Simulation summary

We ran revTPSS on the (110) surface of CsRbAu2 (space group Amm2) (12.1 Å film) (remark: doubtful: it includes the strain energy of another functional's geometry) and found that its γ_surf is 0.16 J/m^2.

We ran LDA on neutral H at an interstitial site in Sn₂Sb₂Te₅ (space group P3̄m1) (36-atom cell, from the pure elements) (remark: doubtful: it includes the strain energy of another functional's geometry) and found that its ΔEf is 0.72 eV.

We ran optB88-vdW on vanadium on the Ga site in hexagonal GaInO₃ (space group P6₃/mmc) (1 in 6) and found that its total spin moment ms of the cell is 1.933 μ_B and its maximum atom-resolved spin moment is 1.702 μ_B.

When a sheet of Mo2Se3Te (space group P2/m) (2 layers) is calculated with rev-vdW-DF2, the ionization energy is 4.80 eV.

We ran PET-MAD-S 1.6 (machine-learned potential) on PdRhBaSb₂ (space group P4/nmm) and found that its lowest q = 0 optical phonon frequency ν_opt (minus sign if imaginary) is 27.76 1/cm.

We ran r2SCAN on a (101̄0)-oriented surface of AlZnAg₂Y₄ (space group R3̄m) (7.3 Å film) and found that its γ_surf is 1.26 J/m^2.

We ran PBEsol on a (110)-oriented surface of GaCu₄Y₅ (space group P4/mmm) (7.3 Å film) and found that its DOS near EF (about ±0.2 eV) is 0.863 states/eV per atom.

We ran SevenNet-0 (machine-learned potential) on I on the Te site (site 1 of 2) in In₃Sc₂YTe₆ (space group C2/m) (1 in 18) and found that its substitution energy is -0.36 eV.

We ran r2SCAN on Bi2Ti4O11 (space group C2/m) and found that its lattice parameter a is 14.72 angstrom, its lattice parameter b is 3.777 angstrom and its cell length c is 10.16 angstrom.

We ran r2SCAN on Zn on the Al site (next to 6 Al, 2 Cu and 4 Mo) in Al₁₀CuNiMo₄ (space group Pmmm) (1 in 20) and found that its substitution energy is 0.68 eV.

We ran PBEsol on a (101)-oriented surface of Ni₂Fe (space group I4₁/amd) (10.3 Å film) and found that its DOS near EF (about ±0.2 eV) is 0.901 states/eV per atom, its spin polarisation near the Fermi level is -67.90 % and its maximum atom-resolved spin moment is 3.086 μ_B.

When a substitutional Pt atom in hcp Ni (space group P6₃/mmc) (1 in 36) is calculated with LDA, the DOS near EF (about ±0.4 eV) is 1.700 states/eV per atom, the spin polarisation near the Fermi level is -63.54 %, the total spin moment ms of the cell is 22.5 μ_B and the maximum atom-resolved spin moment is 0.645 μ_B.

We ran r2SCAN on a neutral O vacancy (next to 2 Nb and 1 Zr) in NbZrNO₃ (space group P2₁) (24-atom cell, from the pure elements) and found that its ΔEf is 5.79 eV.

When Nb₂BaO₆ (space group Pbam) is calculated with r2SCAN, the ΔEf is -3.12 eV/atom.

We ran PBEsol+D3 on a neutral F vacancy in PbBaF₆ (space group R3̄m) (24-atom cell) and found that its total spin moment ms of the cell is 1 μ_B and its maximum atom-resolved spin moment is 0.352 μ_B.

We ran mBEEF on neutral antisite Na on the Sn sublattice (site 1 of 2) in Sn₂LiNaBr₆ (space group R3) (30-atom cell, from the pure elements) (remark: doubtful: it includes the strain energy of another functional's geometry) and found that its ΔEf is -1.42 eV.